Calculated properties

DFT-PBEsol run on AlMn3B4 in Pmmm, #47 finished: distance from B to its farthest first-shell neighbor = 1.729 Å
DFT-r2SCAN run on β-MoB, (100)-plane biaxial strain: +1% finished: distance from B to its farthest first-shell neighbor = 1.862 Å, out-of-plane strain normal to (100) = -0.694 %